Simulation summary

Compound	System	Functional	Remark	Result
Si3H8(ads) → SiH3SiH2SiH2(ads) + H(ads) on TiSi2(111) (C54 phase, Si termination, Cl precoverage 10.3 nm⁻²)	surface cell area 1.36 nm²	RPBE//rev-vdW-DF2	the layer has a lower arrangement that the search missed; the surface itself rearranges; counts from the reactant's rearranged layer; the top may be too high, as its layer is in a higher form than the reactant's; may include a further rebuilding of the surface	apparent activation energy relative to the gas-phase reactant 3.13 eV
loss of one O atom from adsorbed RuO2 to the Ru(0001) surface, leaving RuO* and O*, at a CO precoverage of 3.9 per nm²	surface cell area 1.02 nm²	rev-vdW-DF2	this method missed its lab check on clean surfaces' barriers; any barrier to entering the layer is left out	apparent activation energy relative to the gas-phase reactant -4.31 eV
elementary step MoO2Br2* → MoO2Br* + Br* on the Si termination of tetragonal MoSi2(112) at 12.1 nm⁻² O precoverage	surface cell area 1.24 nm²	RPBE//rev-vdW-DF2	the layer has a lower arrangement that the search missed; the surface itself rearranges; the layer rearranges into a higher form than its reference, and a lower one may exist; may include a further rebuilding of the surface	apparent activation energy relative to the gas-phase reactant 2.46 eV
surface reaction MoF5_ads → MoF4_ads + F_ads on Mo(110) with 23.2 × 10¹⁴ cm⁻² of preadsorbed B	surface cell area 1.12 nm²	rev-vdW-DF2	this method missed its lab check on clean surfaces' barriers; the saddle has no imaginary mode on a rigid slab	apparent activation energy relative to the gas-phase reactant -2.12 eV; ΔΔE_TS (covered − clean, each vs. gas phase) 1.79 eV
surface reaction C2H4_ads → CH2CH_ads + H_ads on Rh(111) with 4.0 × 10¹⁴ cm⁻² of preadsorbed C	surface cell area 1.01 nm²	r²SCAN+rVV10//rev-vdW-DF2	the same calculation in rev-vdW-DF2 missed its lab check on clean surfaces' barriers; any barrier to entering the layer is left out; the slab's lower magnetic state isn't used	apparent activation energy relative to the gas-phase reactant -0.74 eV
reaction AlH3(N(CH3)3)* → AlH3* + N(CH3)3* on Al/Ni-terminated NiAl(110) precovered with 6.4 Cl per nm²	surface cell area 0.94 nm²	r²SCAN+rVV10//rev-vdW-DF2	the same calculation in rev-vdW-DF2 missed its lab check on clean surfaces' barriers; the search may have missed a lower arrangement of the layer; only an estimate, as no saddle converged	apparent activation energy relative to the gas-phase reactant -1.40 eV
the reaction CO2* → CO* + O* on Ir(111)	-	RPBE//rev-vdW-DF2	-	apparent activation energy relative to the gas-phase reactant 1.09 eV